Task: estimate the r²SCAN linear response result for Ni₂O₆RuSc in #146 (transition: Curie).
Answer: Curie-Weiss temperature by linear response -565 K, magnon bandwidth by linear response 182 meV and spin-wave stiffness by linear response 1881 meV Å²

Task: estimate the PBE linear response result for VFe2 in I4/mmm (transition: Curie).
Answer: Curie-Weiss temperature by linear response 927 K and magnon bandwidth by linear response 789 meV

Task: estimate the r²SCAN linear response result for PdVF<sub>7</sub> in P-1.
Answer: Curie-Weiss temperature by linear response -340 K

Task: estimate the r²SCAN linear response result for NaCuOF in Pmmm.
Answer: Curie-Weiss temperature by linear response 7 K